First-principles data

## H-covered Si0.5Ge0.5(100) surface (2×1, 1 H on each dimer atom), etch step (*Ge)(*Si)(*SiH)Ge(OH) + H2O(g) + H2O(g) → (*Ge)(*Si)Ge(OH)2 + *SiH2 + H2O(g) (H2O breaking the Ge-Si dimer bond, with a second H2O as the proton's relay), at the Ge initially bonded to O (1.81 Å), Si (2.40 Å), Si (2.48 Å) and Ge (2.45 Å), breaking its 2.48 Å bond, 1.22 nm² cell
HSE06-D3(BJ)//r2SCAN+rVV10 results
remark: its k-points omit Γ, so the gap may be too wide; one random arrangement of the alloy
calculated Eg of the thin slab before reaction, surface states included: 2.04 eV
energy of the highest occupied state of the initial slab, referenced to vacuum: -5.27 eV
vacuum-aligned LUMO level of the starting slab: -3.23 eV
calculated thin-slab band gap including surface states after the reaction step and removal of any gaseous product: 2.12 eV
top of the slab's occupied states relative to vacuum at the end of the step, with any evolved gas removed: -5.16 eV
E_LUMO − E_vac of the slab (after the step, any gaseous product desorbed): -3.04 eV

## reaction SiF(NH2)2(N(SiH3)2) + H2O2 → SiF(NH2)2(OOH) + SiH3(NHSiH3) in aqueous solution, in pure water, 1 M undissociated molecules, continuum solvation only
r2SCAN-D4/SMD//B3LYP-D4 results
remark: checked against only a few measurements
ΔG_rxn at 25 °C: -23.1 kJ mol⁻¹

## an O vacancy near the interface of Al2O3 on In-terminated InAs(001), 0.2 Å into the InAs from interface 2, the lower cation-terminated (001) face of InAs against Al2O3, at a site bonded to 1 Al + 2 In
hybrid DFT (HSE06) results
remark: one site in one model; one charge is only metastable; includes a wider rearrangement of the stack; not converged with the cell's size; an unsure charge correction; this method missed its lab check; includes rebonding
ΔQ (+2/0): 29.5 amu^½ Å

## rhombohedral BaTiO3, Li at an interstitial site (Li_i), μi = μi(pure element) for every species
hybrid DFT (HSE06) results
remark: a lower state may be missing; not checked against measurements
E_form (EF at midgap): -0.53 eV
equilibrium charge state for a mid-gap Fermi level: 1 e
formation energy at the VBM for charge state +1: -2.61 eV

## pristine Ni(111), ordered monolayer of the thiol C12H23F3S (R-SH → RS* + ½ H2, R = 12,12,12-trifluorododecyl), packing density 3.85 molecules/nm², 1 per supercell
rev-vdW-DF2 results
remark: not checked against measurements
energy change per molecule on reaction of the gas with the uncoated surface (negative if energy is released): -2.60 eV
areal reaction energy ΔE/A (uncoated surface and gas as reference, ΔE < 0 favorable): -10.0 eV/nm²
bare-surface work function Φ0: 5.37 eV

## the reaction Al(C2H5)3* → Al(C2H5)2* + C2H5* on Al/Ni-terminated NiAl(110) precovered with 1.2 acac per nm², 1.64 nm² cell, acac: acetylacetonate
rev-vdW-DF2 results
remark: this method missed its lab check on clean surfaces' barriers; the clean surface's cell may differ in width
ΔETS relative to the clean surface (gas-phase reference for both): 0.02 eV

## 4H-SiC, Cd substitutional on Si (Cd_Si), 4H polytype, charge -1, spin 1/2, on the hexagonal site of Si, about C1 symmetry, nucleus: C with 4 Si at 1.87 to 1.89 Å, 2.87 Å from the atom with the most spin, mean of 2 alike
PBEsol on HSE06 geometries results
¹³C Fermi contact term a: 6.68 MHz
¹³C anisotropic hyperfine parameter b (A∥ = a + 2b): 3.41 MHz
site spin magnetisation (Voronoi-cell integration): 0.032 electrons

## amorphous In-Ga oxide (In:Ga = 1:5), O atom (bonded to 1 In and 2 Ga; 2.68 Å from the defect) at interstitial H (charge -1; as H on metal; nearest metals Ga at 1.5 Å, In at 2.3 Å, Ga at 2.3 Å, Ga at 3.5 Å and Ga at 3.5 Å)
LAK on r2SCAN geometries results
remark: such values missed their lab check; a learned potential made the glass; usually not the lowest form at this charge; includes a lasting rearrangement of the glass
NQCC C_Q for ¹⁷O: 4.26 MHz